At the PBEsol level, a neutral native copper interstitial in Hf2Cu2Ga (P4/mbm, #127) (30-atom cell) shows an electronic DOS in a window of about ±0.4 eV centered on the Fermi energy of 0.613 states/eV per atom. At the r2SCAN+rVV10 level, an indium-on-molybdenum substitution in D019 MoCo3 (1 in 6) shows an electronic DOS in a window of about ±0.4 eV centered on the Fermi energy of 0.798 states/eV per atom, a spin polarisation of the electronic states near the Fermi level of -23.15 %, a total magnetic moment per cell of 9.249 Bohr magnetons and a maximum site-projected spin moment of 0.800 Bohr magnetons. According to HSE06, a neutral molybdenum vacancy in Mo3N2 (C2/c, #15) (30-atom cell) has an electronic DOS in a window of about ±0.4 eV centered on the Fermi energy of 0.405 states/eV per atom. At the OFR2 level, a lutetium-on-ruthenium substitution in pyrite-type RuO2 (1 in 8) shows an electronic DOS in a window of about ±0.4 eV centered on the Fermi energy of 0.588 states/eV per atom.